AlN(0001), with NH2 on three in four of the top Al atoms and NH3 on the rest, carrying the product of Mo(CO)6 → Mo(CO)5* + CO, H2 adsorbed, surface cell area 1.00 nm² | transition-state theory on r2SCAN+rVV10 (remark: not checked against measurements; the polar slab has an unscreened field) | log₁₀ of the Arrhenius prefactor for desorption of the intact molecule, in s⁻¹, at 250 °C 11.9 | log10 of the molecular desorption rate constant in s⁻¹ at 150 °C 12.0 | log10 of the molecular desorption rate constant in s⁻¹ at 250 °C 12.0 | log10 of the molecular desorption rate constant in s⁻¹ at 350 °C 12.0 | log10 of the molecular desorption rate constant in s⁻¹ at 450 °C 11.9